Y<sub>2</sub>MgAg (space group No. 225) by r2SCAN → colour CIELAB (L*) 73, colour CIELAB (a*) 4, colour CIELAB (b*) 3, colour CIELAB (C*) 5
MgRhSb (space group No. 62) by r2SCAN → colour CIELAB (L*) 71, colour CIELAB (a*) -2, colour CIELAB (b*) 1, colour CIELAB (C*) 2
Sr<sub>3</sub>Ni<sub>2</sub>Cu<sub>4</sub>P<sub>6</sub> (space group No. 71) by r2SCAN → colour CIELAB (L*) 68, colour CIELAB (a*) 10, colour CIELAB (b*) 11, colour CIELAB (C*) 15
Pd6GaAl2 (space group P42/mnm) by r2SCAN → colour CIELAB (L*) 79, colour CIELAB (a*) 2, colour CIELAB (b*) 5, colour CIELAB (C*) 5
AuSn<sub>4</sub>As<sub>3</sub> (space group No. 160) by r2SCAN+rVV10 → colour CIELAB (L*) 69, colour CIELAB (a*) 1, colour CIELAB (b*) -1, colour CIELAB (C*) 2
NiAgSb<sub>2</sub> (space group No. 164) by r2SCAN → colour CIELAB (L*) 83, colour CIELAB (a*) 0.00, colour CIELAB (b*) 7, colour CIELAB (C*) 7
NdPd2Si2 (space group I4/mmm) by r2SCAN → colour CIELAB (L*) 76, colour CIELAB (a*) 1, colour CIELAB (b*) 15, colour CIELAB (C*) 15
TiAu<sub>4</sub>In (space group No. 47) by r2SCAN → colour CIELAB (L*) 79, colour CIELAB (a*) 4, colour CIELAB (b*) -3, colour CIELAB (C*) 5
LaPt2CuGa (space group I-4m2) by r2SCAN → colour CIELAB (L*) 76, colour CIELAB (a*) 1, colour CIELAB (b*) -1, colour CIELAB (C*) 1
Hf<sub>3</sub>GeAs<sub>2</sub> (space group No. 71) by r2SCAN → colour CIELAB (L*) 69, colour CIELAB (a*) -2, colour CIELAB (b*) -4, colour CIELAB (C*) 4
Y<sub>3</sub>RhPt<sub>2</sub>Al<sub>2</sub>Sn (space group No. 38) by r2SCAN → colour CIELAB (L*) 74, colour CIELAB (a*) 1, colour CIELAB (b*) 2, colour CIELAB (C*) 2
BaYZn<sub>2</sub> (space group No. 123) by r2SCAN → colour CIELAB (L*) 78, colour CIELAB (a*) -2, colour CIELAB (b*) 0.00, colour CIELAB (C*) 2